Simulation summary

Q: What does DFT-HSE06 give for CuUGe [P-6m2] (remark: doubtful: it includes the strain energy of another functional's geometry)?
A: The formation enthalpy is -0.52 eV atom⁻¹.

Q: What does r2SCAN-L give for Al2Rh3Mo [P4/mmm] (remark: doubtful: it includes the strain energy of another functional's geometry)?
A: The formation enthalpy is -0.74 eV atom⁻¹.

Q: What does PET-MAD-S 1.6 (machine-learned potential) give for CaLa4Y [P4/mmm]?
A: The formation enthalpy is 0.01 eV atom⁻¹.

Q: What does DFT-PBEsol give for Pd8Zn2As [Immm]?
A: The formation enthalpy is -0.34 eV atom⁻¹.

Task: estimate the OFR2 result for ZnCP2 [I-42d] (remark: doubtful: it includes the strain energy of another functional's geometry).
Answer: formation enthalpy 0.49 eV atom⁻¹

Task: estimate the DFT-PBEsol result for GaAlPtAg3 [Pm].
Answer: formation enthalpy -0.26 eV atom⁻¹

Task: estimate the PET-OMat-S (machine-learned potential) result for ordered Mn2CoSi0.75Ge0.25 [P-43m].
Answer: formation enthalpy -0.35 eV atom⁻¹

Task: estimate the DFT-PBEsol result for Mo6C5 [C2/m].
Answer: formation enthalpy -0.04 eV atom⁻¹

Q: What does HSE06+D3(BJ) give for a sheet of TaW2S3Se3 [Cm] (1 layer) (remark: doubtful: it includes the strain energy of another functional's geometry)?
A: The formation enthalpy is -0.72 eV atom⁻¹.

Q: What does rVV10 give for a free-standing 2D crystal of VZr2Se6 [R-3] (1-layer-thick film)?
A: The formation enthalpy is -0.93 eV atom⁻¹.

Task: estimate the SOGGA result for Al2NiPd3Zr2 [P3m1] (remark: doubtful: it includes the strain energy of another functional's geometry).
Answer: formation enthalpy -0.76 eV atom⁻¹

Task: estimate the TPSS result for a free-standing 2D crystal of ordered Sb2S1.5Te1.5 [P2/m] (1-layer-thick film) (remark: doubtful: it includes the strain energy of another functional's geometry).
Answer: formation enthalpy -0.14 eV atom⁻¹

Q: What does DFT (LDA) give for Al5Ni2Rh2Ir [P4/mmm] (remark: doubtful: it includes the strain energy of another functional's geometry)?
A: The formation enthalpy is -0.89 eV atom⁻¹.

Q: What does vdW-DF3-opt2 give for IrMoNbZr [F-43m]?
A: The formation enthalpy is -0.45 eV atom⁻¹.

Q: What does MACE-MPA-0 (machine-learned potential) give for NiPdCaP2 [I-4m2]?
A: The formation enthalpy is -0.81 eV atom⁻¹.

Q: What does DFT-PBEsol give for ordered Ba0.5Sr1.5HfSe4 [Pm]?
A: The formation enthalpy is -1.64 eV atom⁻¹.